DFT results

tetragonal HfPt₆In (#123) by DFT (r2SCAN) => permittivity at 633 nm (ε1) 5.5, permittivity at 633 nm (ε2) 35
Ca2NiAl3 (R-3m) by DFT (r2SCAN) => permittivity at 633 nm (ε1) -5.5, permittivity at 633 nm (ε2) 17
rhombohedral HfCu₄Be (#160) by DFT (r2SCAN) => permittivity at 633 nm (ε1) -15, permittivity at 633 nm (ε2) 31
cubic Hf₂Rh₆B (#225) by DFT (r2SCAN) => permittivity at 633 nm (ε1) 10, permittivity at 633 nm (ε2) 21
orthorhombic MgPd₄Au (#65) by DFT (r2SCAN) => permittivity at 633 nm (ε1) -8.2, permittivity at 633 nm (ε2) 17
orthorhombic CaAg₁₀In₂ (#69) by DFT (r2SCAN) => permittivity at 633 nm (ε1) -19, permittivity at 633 nm (ε2) 9.8
monoclinic Sr₃In₄Ge₂ (#12) by DFT (r2SCAN) => permittivity at 633 nm (ε1) 9.7, permittivity at 633 nm (ε2) 30
orthorhombic Cu₂InTe₃ (#44) by r2SCAN+rVV10 => permittivity at 633 nm (ε1) 8.0, permittivity at 633 nm (ε2) 3.1